Calculated properties

crystal & symmetry & case & theory & binding energy of a single interstitial He atom [eV] & effective volume of one added helium atom [Å^3] & He-induced change in net cell magnetic moment (one atom added) [μB] \\
\hline
ZrGeSi2 & Cmcm & interstitial He & r²SCAN & -1.29 & 3.7 & 0.00 \\
Ti6CN6 & R-3 & interstitial He & r²SCAN & -1.02 & 2.3 & 0.00 \\
Ti$_3$MgC$_2$ & P6$_3$/mmc, No. 194 & interstitial He & r²SCAN & -2.20 & 4.5 & 0.00 \\
tetragonal Nb$_5$Ge$_3$ & - & interstitial He & r²SCAN & -3.57 & 7.3 & 0.00 \\
Ga$_2$Zr$_5$Si & Cmcm, No. 63 & interstitial He & r²SCAN & -1.90 & 5.1 & 0.00 \\
MgSiO$_3$ & Pbcn, No. 60 & interstitial He & r²SCAN & -0.91 & 4.4 & 0.00 \\
D022 Al$_3$Nb & - & interstitial He & r²SCAN & -3.84 & 8.1 & 0.00 \\
Ti$_3$Ge & P$\bar{6}$2m, No. 189 & interstitial He & r²SCAN & -2.01 & 4.7 & 0.00 \\
β-ZrSi & Cmcm, No. 63 & interstitial He & r²SCAN & -3.60 & 6.8 & 0.00 \\
Mn5Si3-type Y$_5$Si$_3$ & - & interstitial He & r²SCAN & -1.45 & 4.6 & 0.00 \\
Sn$_3$Zr$_{10}$Si$_3$ & P$\bar{6}$2m, No. 189 & interstitial He & r²SCAN & -1.85 & 4.7 & 0.00 \\